Simulation summary

Compound & Space group & System & Method & Result \\
\hline
SrCaO4 & C2 & -1.5% biaxial strain in the (001) plane & r2SCAN-L & strain energy 3.362 meV/atom; ⟨σ_∥⟩ (tension positive) -2.310 GPa \\
K2FrF3 & P-3m1, trigonal & +2.4% uniaxial strain along [0001], other dimensions held & PBEsol & strain energy 1.648 meV/atom; stress along the uniaxial loading direction (positive for tension) 1.023 GPa \\